We ran DFT (r2SCAN) on the (101) surface of Ta30Ir7Cu3 [Pmmm] and found that its surface energy per unit area is 3.03 J/m^2.
We ran DFT (r2SCAN) on the (312) surface of Ta24Os5Au3 [Im-3] and found that its surface energy per unit area is 3.07 J/m^2.
We ran DFT (r2SCAN) on Co3 Ir1 S8 Zn2(112̄3) [R3̄m, no. 166] (NM calculation) (remark: may be polar) and found that its surface energy per unit area is 1.10 J/m^2.
We ran DFT (r2SCAN) on Na1 Se3 Ti2(101̄0) [P6₃/mmc, no. 194] and found that its surface energy per unit area is 0.60 J/m^2.
We ran DFT (r2SCAN) on Mn3 Ti1 V1 Zr1(112̄3) [R3m, no. 160] and found that its surface energy per unit area is 2.04 J/m^2.
We ran DFT (r2SCAN) on Hf2 Si1(113) [Fddd, no. 70] and found that its surface energy per unit area is 2.46 J/m^2.
We ran DFT (r2SCAN) on Bi1 Cd1 Na1(201) [Pnma, no. 62] and found that its surface energy per unit area is 0.33 J/m^2.
We ran DFT (r2SCAN) on the (120) surface of Co2TiSi [Pnma] and found that its surface energy per unit area is 2.05 J/m^2.
We ran DFT (r2SCAN) on Co3 Fe1(0001) [P6̄m2, no. 187] (alternative slab cut) and found that its surface energy per unit area is 2.32 J/m^2.
We ran r2SCAN+rVV10 on Fe9 Ge4 Mn4 Nb4 Os3(32̄1̄2) [R3, no. 146] and found that its surface energy per unit area is 2.65 J/m^2.
When S3 Sn2 Tl2(100) [C2/c, no. 15] is calculated with r2SCAN+rVV10, the surface energy per unit area is 0.39 J/m^2.
We ran DFT (r2SCAN) on Al3 Nb15 Sn2(101̄4) [R3̄, no. 148] and found that its surface energy per unit area is 2.01 J/m^2.
We ran DFT (r2SCAN) on Be1 Ni1 W1(111) [Pnma, no. 62] (NM calculation) and found that its surface energy per unit area is 3.44 J/m^2.
When the (101) surface of Pt2ThO4 [I41/a] is calculated with DFT (r2SCAN) (remark: may be polar), the surface energy per unit area is 1.31 J/m^2.
We ran DFT (r2SCAN) on Be1 O8 Se2 Zn1(210) [P4̄, no. 81] and found that its surface energy per unit area is 0.74 J/m^2.
When Li1 O3 Sb1(012) [Pnna, no. 52] is calculated with DFT (r2SCAN), the surface energy per unit area is 1.29 J/m^2.